DFT results

ZrSiC2 (P-4m2) by DFT (PBEsol) (remark: without LO-TO splitting) -> top zone-centre optical mode 721 cm^-1
FeRh4Zr (F-43m, cubic) by DFT (PBEsol) -> total magnetic moment per atom 0.7 Bohr magnetons per atom
Pu2Pt2Ge (P4/mbm) by PET-OMat-S (machine-learned potential) (remark: not the ground state) -> C44 31.87 GPa, ν (Hill average) 0.376, longitudinal acoustic velocity (polycrystalline average) 3.069 km s⁻¹, polycrystalline transverse sound velocity 1.366 km s⁻¹, ΘD (elastic) 165.2 K
C7H6ClNO4S (P-1), -0.5% uniaxial strain along [001] by rVV10 (remark: doubtful: the cell may not be fully relaxed) -> E(ε) − E(0) 0.059 meV/atom, stress along the uniaxial loading direction (positive for tension) -0.120 GPa